Simulation summary

CrAlIn2O6 (space group No. 146) by r2SCAN+U and HSE06 (remark: signs depend on the cell's orientation) -> piezoelectric modulus d11 0.4 pC/N, piezoelectric modulus d14 -0.1 pC/N, piezoelectric modulus d15 1.8 pC/N, piezoelectric modulus d22 -0.5 pC/N, piezoelectric modulus d31 -1.2 pC/N, piezoelectric modulus d33 9.2 pC/N